Computed values

thermal ALD of TiSi2 on Si-terminated C54-TiSi2(111) from TiBr4, then Si2Cl6, then H2, doses: 10 Pa for 2 s then 100 Pa for 10 s then 100 Pa for 10 s, with 5 s purges by a mean-field microkinetic model on r2SCAN+rVV10//rev-vdW-DF2 (worse than guessing on published processes) (remark: this model missed its lab check; saturation is unsure, as dense layers rebuild the surface; no growth of TiSi2; that may be false, as this functional puts deposition too far uphill) -> net areal density of Si atoms added per cycle at 100 °C 0.00 atoms/nm², net areal density of Ti atoms added per cycle at 100 °C 0.00 atoms/nm², net areal density of Si atoms added per cycle at 200 °C 0.00 atoms/nm², net areal density of Ti atoms added per cycle at 200 °C 0.00 atoms/nm², net areal density of Si atoms added per cycle at 300 °C 0.00 atoms/nm², net areal density of Ti atoms added per cycle at 300 °C 0.00 atoms/nm²
thermal ALD of WSi2 on the Si-terminated (112) face of WSi2 in its tetragonal structure (WF6 pulse then SiH3Cl pulse), doses: 10 Pa for 2 s then 100 Pa for 10 s, with 5 s purges by a mean-field microkinetic model on optB88-vdW//rev-vdW-DF2 (worse than guessing on published processes) (remark: this model missed its lab check; some by-products' volatility is assumed; saturation is unsure, as dense layers rebuild the surface; self-limited growth, off the film's composition; the amount may depend on the film's assumed reach) -> net areal density of Si atoms added per cycle at 400 °C 2.5 atoms/nm², net areal density of W atoms added per cycle at 400 °C 4.3 atoms/nm²
thermal ALD process for TaSi2 with Ta(CH3)3Cl2 as the first precursor and SiH3CH3 as the second reactant on Si-terminated TaSi2(10-12), doses: 10 Pa for 2 s then 100 Pa for 10 s, with 5 s purges by a mean-field microkinetic model on r2SCAN+rVV10//rev-vdW-DF2 (worse than guessing on published processes) (remark: this model missed its lab check; the model has no sink for the precursor's carbon, so any that stays limits growth; saturation is unsure, as dense layers rebuild the surface; no growth of TaSi2, with solid TaC favoured; that may be false, as this functional puts deposition too far uphill) -> net areal density of Si atoms added per cycle at 100 °C 0.00 atoms/nm², net areal density of Ta atoms added per cycle at 100 °C 0.00 atoms/nm²